Calculated properties

Crystal & Symmetry & Functional & Mg-site V_zz [×10²¹ V/m²] & Asymmetry parameter of the electric field gradient at Mg & Magnitude of the Mg quadrupole coupling constant [MHz] & max. NQR freq. (Mg) [MHz] & Hf-site V_zz [×10²¹ V/m²] & Asymmetry parameter of the electric field gradient at Hf \\
\hline
orthorhombic Mg2HfZr4 & Cmmm, No. 65 & r²SCAN & -0.83 & 0.97 & 3.97 & 1.06 & 2.15 & 0.23 \\